triclinic barium cadmium diphosphate (space group P-1)
functional: r2SCAN+rVV10
total magnetic moment per atom: 0.00 μB per atom

cubic Sc<sub>3</sub>BSb (space group Pm-3m)
functional: DFT-r2SCAN
total magnetic moment per atom: 0.00 μB per atom

ThTe2 (space group Fm-3m)
functional: DFT-HSE06
total magnetic moment per atom: 0.00 μB per atom

tetragonal Cs<sub>3</sub>In<sub>4</sub>Bi<sub>4</sub> (space group I4/mmm)
functional: r2SCAN+rVV10
total magnetic moment per atom: 0.00 μB per atom